DFT results

[r²SCAN+SOC] SrRuPF (P4/nmm), (100) surface, 6.0 Å film (remark: doubtful: it includes the strain energy of another functional's geometry): specific surface energy = 1.35 J/m2
[HSE06 hybrid DFT] YIn6 (P4/nbm), (101) slab, 7.7 Å thick film (remark: doubtful: it includes the strain energy of another functional's geometry): specific surface energy = 0.52 J/m2
[TM] Ta4Mo (R-3m), (0001) surface, 14.1 Å film (remark: doubtful: it includes the strain energy of another functional's geometry): specific surface energy = 3.79 J/m2
[DFT-LDA] Sc3Ga (P6_3/mmc), (0001) slab, 9.8 Å thick film (remark: doubtful: it includes the strain energy of another functional's geometry): specific surface energy = 1.45 J/m2
[HSE03] Th2Pd2In (P4/mbm), (100) surface, 7.8 Å film (remark: doubtful: it includes the strain energy of another functional's geometry): specific surface energy = 1.51 J/m2
[r2SCAN meta-GGA] Cd3Se2Te (Imm2), (010) surface, 13.2 Å film: specific surface energy = 0.36 J/m2
[PET-OMat-S (machine-learned potential)] HfAuIn (I4/mmm), (110) slab, 9.5 Å thick film: specific surface energy = 1.03 J/m2
[SevenNet-0 (machine-learned potential)] USiS (P4/nmm), (100) slab, 5.6 Å thick film: specific surface energy = 1.23 J/m2
[DFT (PBEsol)] Ag2Cr2TiSe6 (P-31m), (10-10) slab, 10.8 Å thick film: specific surface energy = 0.55 J/m2
[HSE12s] Hf2Ni3CuAl2 (P3m1), (11-20) slab, 4.1 Å thick film (remark: doubtful: it includes the strain energy of another functional's geometry): specific surface energy = 2.07 J/m2
[DFT (PBEsol)] TiCoGe (Pnma), (100) surface, 12.3 Å film: specific surface energy = 2.39 J/m2
[TM] Sn2BiSbTe5 (Cm), (010) surface, 12.4 Å film (remark: doubtful: it includes the strain energy of another functional's geometry): specific surface energy = 0.24 J/m2
[DFT (PBEsol)] hexagonal Laves phase Be2Re, (10-10) slab, 3.8 Å thick film: specific surface energy = 3.89 J/m2
[HISS] Sc4Zr (I4/m), (110) slab, 15.2 Å thick film (remark: doubtful: it includes the strain energy of another functional's geometry): specific surface energy = 1.32 J/m2
[DFT (PBEsol)] MgZn2Se2Te (Cm), (010) slab, 8.3 Å thick film: specific surface energy = 0.39 J/m2
[r²SCAN+SOC] BaPdCuSb2 (P4/nmm), (100) slab, 4.7 Å thick film: specific surface energy = 0.63 J/m2
[r²SCAN+D4] ordered Ba0.5Sr0.5Te (R3m), (11-20) slab, 7.0 Å thick film: specific surface energy = 0.61 J/m2
[HSE06 hybrid DFT] TaNi5 (Cmmm), (100) slab, 5.4 Å thick film (remark: doubtful: it includes the strain energy of another functional's geometry): specific surface energy = 2.62 J/m2
[r²SCAN+SOC] YHfN2 (R-3m), (11-20) surface, 4.9 Å film: specific surface energy = 2.81 J/m2
[HSE06 hybrid DFT] TaNbMoMn (F-43m), (110) surface, 4.4 Å film (remark: doubtful: it includes the strain energy of another functional's geometry): specific surface energy = 2.98 J/m2
[r²SCAN+rVV10] Ba2MgAl2As4 (C2/m), (010) surface, 6.1 Å film (remark: doubtful: the cell's symmetry or starting geometry may have kept it from a lower structure): specific surface energy = 1.04 J/m2
[HSE06 hybrid DFT] Ti6Ir5 (Cmmm), (010) slab, 19.0 Å thick film (remark: doubtful: it includes the strain energy of another functional's geometry): specific surface energy = 1.98 J/m2
[DFT (PBEsol)] FeCo4Ni3 (R3m), (11-20) slab, 4.9 Å thick film: specific surface energy = 2.79 J/m2
[SCAN+rVV10] Ba4As2O (I4mm), (100) slab, 5.1 Å thick film (remark: doubtful: it includes the strain energy of another functional's geometry): specific surface energy = 0.47 J/m2
[PET-OMat-S (machine-learned potential)] Y5Au4Al (P4/mmm), (101) slab, 10.5 Å thick film: specific surface energy = 1.13 J/m2
[DFT (PBEsol)] Co5Ag3 (Imm2), (100) slab, 3.9 Å thick film: specific surface energy = 1.79 J/m2
[GAM] ordered Hf0.5Ti0.5Se2 (Imma), (110) slab, 7.7 Å thick film (remark: doubtful: it includes the strain energy of another functional's geometry): specific surface energy = 0.22 J/m2
[r2SCAN meta-GGA] Sr2CuGaO3S (P4/nmm), (100) slab, 3.8 Å thick film: specific surface energy = 0.91 J/m2
[PET-OMat-S (machine-learned potential)] CaAl2Si2-type BaMg2As2, (11-20) slab, 8.9 Å thick film: specific surface energy = 0.61 J/m2
[DFT-LDA] Al2BAs3 (I-4m2), (100) surface, 7.5 Å film (remark: doubtful: it includes the strain energy of another functional's geometry): specific surface energy = 0.87 J/m2
[HSE06 hybrid DFT] Co2Cu2Al (R-3m), (10-11) surface, 4.4 Å film (remark: doubtful: it includes the strain energy of another functional's geometry): specific surface energy = 0.38 J/m2
[HISS+SOC] PbSn2Se2Te (P3m1), (11-20) slab, 8.6 Å thick film (remark: doubtful: it includes the strain energy of another functional's geometry): specific surface energy = 0.14 J/m2